compound  symmetry  method  heat of formation [eV atom⁻¹]
ordered LaGa0.8Al0.2  P4/mmm, #123  r2SCAN meta-GGA  -0.6
MgV2O4  Cm, #8  r²SCAN+U  -2.7
SbS24Cl3  R3m, #160  r²SCAN+rVV10  -0.2
YMgRh2  P4/mmm  r2SCAN meta-GGA  -0.7
L12 ZrRh3  Pm-3m, #221  r2SCAN meta-GGA  -0.7
Mn3Pt12Zn  P4/mmm  r2SCAN meta-GGA  -0.5
Mg5Rh6Ge  Immm, #71  r2SCAN meta-GGA  -0.6
Ti2Ru3Al  P4/mmm, #123  r2SCAN meta-GGA  -0.8